Computed values

crystal; symmetry; method; remark; formation energy [eV per atom]; experiment
MgSc₂Ir; #225; r²SCAN; -; -0.62; -
LaPdZn₂Al; #44; r2SCAN+D3(BJ); -; -0.57; -
RbYSTe; R3m; PBEsol; -; -1.63; -
AuSb; #194; LAK; -; 0.08; -
Ta₂GaGe; #160; RPA@r2SCAN; -; -0.09; -
ordered PbS₀.₈Se₀.₂; #12; r²SCAN; -; -0.69; -
In₅Ga; #12; SevenNet-l3i5 (machine-learned potential); -; 0.02; -
Al₂Sn₂Si₂O₁₁; #2; HSE06+D3(BJ); -; -2.38; -
BaLaTe₂; #123; optB86b-vdW; doubtful: it includes the strain energy of another functional's geometry; -1.66; -
KLiHgS₂; #119; r²SCAN; -; -1.00; -
Cu2MnSnSSe3; Cm; LDA; doubtful: it includes the strain energy of another functional's geometry; -0.23; -
In₃GaAlP₅; #160; r2SCAN+D4; doubtful: it includes the strain energy of another functional's geometry; -0.43; -
InAlSe2; Pnma; r²SCAN; -; -0.74; -
CoAuIn₄; #123; optB88-vdW; -; -0.07; -
NaPtO₆I; #149; WC; -; -0.78; -
CsCd₂GaSe₄; #121; LDA; -; -0.64; -
La₂InGa₃Al₄; #38; LDA; -; -0.46; -
CaPdO3; R-3; LDA; doubtful: it includes the strain energy of another functional's geometry; -1.94; -
NaInZrF₆; #149; HSE06; -; -3.22; -
fluorite-type GeO₂; -; r²SCAN; -; -1.03; GeO2 (hexagonal, P3121): formation enthalpy -551 kJ/mol (298 K)
Pb₄SSe₂Te; #123; SevenNet-l3i5 (machine-learned potential); -; -0.50; -
PtPdAgIn; #47; PBEsol; -; -0.36; -
VMoGe4; Cmmm; LAK; -; -0.01; -
Sr₃SiO; #74; MACE-MPA-0 (machine-learned potential); -; -1.38; -